Computed values

With PBEsol, we obtain for the close-packed B-type step (triangular microfacet) on the Ti-terminated (111) surface of TiN (Fm3̄m) ((332) vicinal, 13.8 Å terraces, step height 1 layer, no reconstruction, 2nd-lowest-energy edge termination (PBEsol, midpoint μ), min. CN = 2 at Ti, N deficit 0.33 atoms/period vs bulk + terraces) (remark: the same calculation in r2SCAN+rVV10 missed its lab check; the unreconstructed terrace may be unstable against steps) a step formation energy per period (chemical potentials midway between the pure elements' limits) of 835 meV, a step formation energy per length (chemical potentials midway between the pure elements' limits) of 280.3 meV/Å, a step formation energy per period (Ti-rich, at pure Ti's chemical potential) of 187 meV and a step formation energy per period (N-rich, at pure N's chemical potential) of 1482 meV.